Within PET-MAD-S 1.6 (machine-learned potential), TlBiRbCsCl₆ (space group F-43m, no. 216) (remark: without LO-TO splitting) is found to have a maximum zone-center phonon frequency (no LO-TO splitting) of 273 1/cm.

GeO2 (space group C2/c) (+1.6% biaxial strain in the (001) plane) was studied in PBE, where its distance from Ge to its farthest first-shell neighbor equals 1.770 Å and its ε_⊥ (normal to the (001) plane) equals -0.245 %.

SnSeO4 (space group Pnma) (on the lattice of SnSO4) was studied in PBEsol, where its average nearest-neighbor distance ⟨d_NN⟩ equals 1.759 Å and its ⟨d⟩ from the Se site to its 4 NNs equals 1.657 Å.

Pd₄GeSi (space group P-6m2, no. 187) was studied in PET-OMat-S (machine-learned potential), where its volume per atom equals 14.9 Å³/atom.